First-principles data

Crystal & System & Method & Remark & d$_{31}$ [pm/V] & d$_{15}$ [pm/V] \\
\hline
wurtzite GaN alloyed with Li and P at 8.33% and 8.33% of the cation sites, respectively & fully relaxed, single Ga$_{40}$Li$_{4}$P$_{4}$N$_{48}$ SQS, single domain & DFT-r2SCAN & the same calculation in r2SCAN+rVV10 missed its lab check & -1.3 & -2.7 \\